DFT results

A v_Si-Sn_Si pair in elemental silicon (Si) (charge -1, spin 1/2, about C2h symmetry, nucleus: Si with 4 Si at 2.36 to 2.38 Å, 6.69 Å from the atom with the most spin, mean of 2 alike) was studied in r²SCAN on HSE06 geometries (remark: sensitive to the k-mesh; the isotropic part lacks core polarization), where its isotropic ²⁹Si hyperfine coupling a equals 5.51 MHz and its axial ²⁹Si hyperfine coupling b (A∥ = a + 2b) equals 0.62 MHz.